{"compound": "In6P5Sb", "space_group": "Pm", "system": "Zn_In (site 6 of 6), 1 of 12 replaced", "method": "TPSS", "remark": "doubtful: it includes the strain energy of another functional's geometry", "energy of substitution [eV]": 0.39}
{"compound": "NaAg2Al3O6", "space_group": "C2/m", "method": "r2SCAN+D4", "electron effective mass [mₑ]": 0.37}
{"compound": "2H-CuAlO2", "system": "neutral Al_Cu, 32 atoms/cell", "method": "PBE0", "theoretical maximum gap around the Fermi energy [eV]": 1.195, "theoretical E_LUMO − E_HOMO [eV]": 0.715}
{"compound": "TiH2", "system": "(101)-oriented film, around 8 Å in thickness", "method": "GGA-PBEsol", "work function φ [eV]": 4.22}
{"compound": "MgS", "space_group": "P63mc", "system": "Al_Mg (site 4 of 4), 1 of 24 replaced", "method": "GGA-PBEsol", "theoretical maximum gap around the Fermi energy [eV]": 2.925, "theoretical E_LUMO − E_HOMO [eV]": 0.000}
{"compound": "AlSb", "space_group": "F-43m", "system": "neutral Al-on-Sb antisite, 32-atom cell", "method": "LAK", "remark": "doubtful", "total magnetization of the cell [Bohr magnetons]": 0.242, "largest atomic spin magnetic moment [Bohr magnetons]": 0.016}
{"compound": "Co3NiCu2", "space_group": "C2/m", "method": "DFT-LDA", "magnetic moment per atom [μB per atom]": 0.81}
{"compound": "Zr3Ta3Mo2Si4", "space_group": "Amm2", "method": "GGA-PBEsol", "DOS within ~0.4 eV of EF [states/eV per atom]": 0.644}
{"compound": "Cd2SSe", "space_group": "R-3m", "system": "Br substituting for Se, 14.3% Br", "method": "GGA-PBE", "unit-cell parameter a [Å]": 3.976, "c-axis lattice parameter [Å]": 19.53, "average distance from the impurity site to the 6 nearest atoms [Å]": 2.991, "relative variation of the volume per atom [%]": 1.041}
{"compound": "CdP2SnS6", "space_group": "R-3", "system": "sheet, 2 layers", "method": "HSE06@PBE", "theoretical smallest valence-to-conduction band gap at the same k-point [eV]": 2.446}
{"compound": "Mg2Zn3CdO6", "space_group": "Cm", "method": "SevenNet-l3i5 (machine-learned potential)", "mean atomic volume [Å^3/atom]": 13.1}
{"compound": "CuSe", "space_group": "P4/nmm", "system": "sheet, 2 layers", "method": "revPBE+D3(BJ)", "DOS within ~0.2 eV of EF [states/eV per atom]": 0.732}